{"compound": "clean, distorted cubic TaN(100) surface", "system": "O atom (bonded to 2 H, and to Ta of the surface) of intact adsorbed H2O, coverage 0.65 per nm²", "method": "r2SCAN ΔSCF on r2SCAN+rVV10 geometries", "remark": "not checked against measurements; the thin slab distorts; the surface is metastable, as it has a lower form; the slab is probably too thin, so it may be 0.4 eV off; at best metastable, as a reacted form is lower", "O 1s chemical shift from oxygen bonded to 2 H in the free H2O molecule, vacuum-referenced by adding the adsorbate-free surface's work function [eV]": -2.00, "initial-state contribution to ΔCEBE(O 1s) w.r.t. O bonded to 2 H in an isolated H2O molecule, with the work function φ of the adsorbate-free slab added [eV]": 1.93, "O 1s binding-energy shift due to final-state effects, relative to oxygen bonded to 2 hydrogen atoms in gaseous H2O, after adding the work function of the surface without adsorbates [eV]": -3.93}
{"compound": "4H-silicon carbide", "space_group": "P63mc", "system": "sulfur-for-carbon substitution paired with an interstitial oxygen atom, 4H polytype, charge 0, Cs symmetry", "method": "HSE06 at r2SCAN's lattice", "remark": "the structure may be metastable in r2SCAN", "mean O–Si distance (defect O to 3 Si neighbours) [angstrom]": 1.743}
{"compound": "precursor complex in the gas-phase ligand metathesis of NbBr5 with AlH(CH3)2 giving NbHBr4 and Al(CH3)2Br", "system": "singlet", "method": "ωB97X-D3(BJ)", "interatomic distance R(Nb-Br) for the bond cleaved during the reaction [angstrom]": 2.54, "bond order (Mayer) of the Nb–Br bond broken on going from reactants to products": 0.90, "interatomic distance R(Al-H) for the bond cleaved during the reaction [angstrom]": 1.60, "bond order (Mayer) of the Al–H bond broken on going from reactants to products": 0.92, "r(Nb–H) for the bond made in the reaction [angstrom]": 4.34, "MBO(Nb–H) for the bond formed during the reaction": 0.00}
{"compound": "gold", "space_group": "Fm-3m", "system": "isolated 0.24 nm thick (111) slab, 1 atomic layer", "method": "PBEsol on rescaled r2SCAN geometries", "remark": "not checked against measurements", "per-atom excess energy E_exc vs. bulk (0 K) [eV per atom]": 0.686, "energy relative to bulk, normalised to the nominal surface area (T = 0 K) [J/m^2]": 0.76}
{"compound": "Sb_BV_N in an unsupported honeycomb BN monolayer (h-BN)", "method": "r2SCAN+rVV10", "most stable charge state for E_F at midgap [e]": 0.00}
{"compound": "a-In-Ga-O (cation ratio In:Ga = 1:1)", "system": "O atom (bonded to 2 In and 1 Ga; to 2 In and 2 Ga without the defect; 3.46 Å from the defect) at interstitial H (charge -1; as a hydroxyl; nearest metals In at 2.4 Å, Ga at 2.5 Å, In at 2.5 Å, In at 2.7 Å and Ga at 3.0 Å)", "method": "LAK on r2SCAN geometries", "remark": "such values missed their lab check; a learned potential made the glass; metals trap two of the electrons, and in HSE06 such forms are almost never as stable as charge +1; includes a lasting rearrangement of the glass", "¹⁷O QCC (C_Q) [MHz]": 4.06}
{"compound": "Cl⁻ formation from gaseous AlHCl by electron-induced ion-pair dissociation, leaving AlH⁺", "method": "r2SCAN-D4//ωB97X-D3(BJ)", "remark": "not checked against measurements", "thermochemical threshold E_th(0 K) [eV]": 8.43}
{"compound": "Si-doped wurtzite ZnO with Si on 2.08% of cation sites and charge-compensating vacancies on 2.08% of cation sites", "system": "stress-free, one quasi-random Zn46SiO48 cell, single domain", "method": "r2SCAN+rVV10", "remark": "this method missed its lab check", "piezoelectric modulus d33 [pm/V]": 13.0, "piezoelectric modulus d31 [pm/V]": -6.5, "piezoelectric modulus d15 [pm/V]": -14.7, "d33,f of a substrate-clamped film along the c axis [pm/V]": 6.24}
{"compound": "clean Co(0001) surface", "system": "reaction C6H6N* + H2 → aniline + H* at a full inhibitor layer of aniline (bound by aniline → C6H6N* + ½ H2; 2.0 per nm²), 1.47 nm² cell, gas at 10 Pa", "method": "transition-state theory on rev-vdW-DF2//r2SCAN+rVV10", "remark": "r2SCAN+rVV10 missed its lab check on layers' densities and losses; the loss may only thin the layer", "lg(r_net / s⁻¹) per site, competing pathways excluded, T = 150 °C": -1.8, "lg(r_net / s⁻¹) per site, competing pathways excluded, T = 250 °C": -1.0, "lg(r_net / s⁻¹) per site, competing pathways excluded, T = 350 °C": -0.4, "lg(r_net / s⁻¹) per site, competing pathways excluded, T = 450 °C": 0.0}
{"compound": "amorphous In-Ga-Zn oxide (In:Ga:Zn = 5:1:6)", "system": "Zn atom (bonded to 4 O at 1.91 to 1.99 Å) (the higher in coupling of 2 such), defect-free, quenched sample 2", "method": "HSE06 on r2SCAN geometries", "remark": "such values missed their lab check; a learned potential made the glass", "⁶⁷Zn NMR quadrupolar coupling parameter C_Q [MHz]": -12.8}
{"compound": "Si0.5Ge0.5(100)-(2×1), with one H on each dimer atom", "system": "etch step (*Ge)2(*GeH)SiF + HF(g) + H2O(g) → (*Ge)2SiF2 + *GeH2 + H2O(g) (HF breaking the Si-Ge dimer bond, with H2O as the proton's relay), at a site where one Si atom starts bonded to F at 1.61, Ge at 2.38, Ge at 2.39, Ge at 2.45 Å, 1.22 nm² cell", "method": "r2SCAN+rVV10", "remark": "not checked against measurements; one random arrangement of the alloy", "combined adsorption energy of the two reactant molecules before reaction (negative = exothermic) [eV]": -0.90, "E_rxn, isolated reactants to isolated products [eV]": -1.48, "reaction energy to the adsorbed products, referenced to the separated reactants, excluding desorption [eV]": -1.70, "desorption energy of the product molecule [eV]": 0.22}
{"compound": "ferroelectric orthorhombic zirconium oxide", "system": "scandium-for-zirconium substitution, with the pure elements as reservoirs", "method": "r2SCAN with HSE06 band edges", "remark": "not checked against measurements", "formation energy ΔE_f with the Fermi level at the center of the bandgap [eV]": 0.80, "stable charge state q at midgap E_F [e]": -1}